1. gaseous HfMeF, name: fluoro(methyl)hafnium: ωB97M-V without VV10//ωB97X-D3(BJ) (remark: not checked against measurements; the spin-orbit correction may lower a closed shell slightly too much) mean static electronic polarizability 12.8 Å³